| Crystal | System | Functional | Remark | E_B(Zr 3d5/2) (adsorbate-free surface E_vac = 0, calibrated to one experimental line) [eV] |
|---|---|---|---|---|
| bare (-111) surface of monoclinic ZrO2 | surface Zr atom (bonded to 6 O, and to Br of the adsorbate; 1.3 Å below the adsorbate-free surface's top heavy atom; one of 3 alike) beside reacted SiBr4 (split into Br3Si (on O and Zr) and Br (on Zr)), adsorption density 0.75 nm⁻² | HSE06 ΔSCF on r2SCAN+rVV10 geometries | its lab check passed, but had no case like this; its calibration, in a metal, may not carry over; other products may be lower; less sure for a transition metal in a compound | 186.73 |